DFT results

crystal, symmetry, case, method, Bader charge of the Br atom in charge state +1 [e], Bader charge of the Br atom in charge state -1 [e]
Ge₄SeS₃, "P-1, no. 2", "point defect Br_S, an ordered alloy, on the 2i site with 3 Ge neighbours at a mean 2.44 Å", r2SCAN+rVV10, -0.50, -0.54